Crystal  Symmetry  Case  Theory  Result
monoclinic Cu₂WO₅  C2/m, no. 12  at a temperature of 300 K  DFT (r2SCAN)  κL,a 1.8 W m⁻¹ K⁻¹; b-axis lattice thermal conductivity 1.1 W m⁻¹ K⁻¹; κL,c 1.2 W m⁻¹ K⁻¹
monoclinic CdZn₂S₃  Cc, no. 9  -  DFT (r2SCAN)  elastic constant C44 24.6 GPa; elastic constant C55 23.6 GPa; elastic constant C66 31.9 GPa; elastic constant C15 11.5 GPa; elastic constant C25 -10.5 GPa; elastic constant C35 0.3 GPa